Simulation summary

PBE predicts that the (001) surface plane of lanthanum lutetium oxide LaLuO3 [Pnma, orthorhombic] (8.7 Å thick film) has a surface energy of 1.12 J/m2.
SevenNet-0 (machine-learned potential) gives Al2 As1 Sb1(11-20) [R3m, rhombohedral] (6.3 Å thick film) a surface energy of 0.46 J/m2.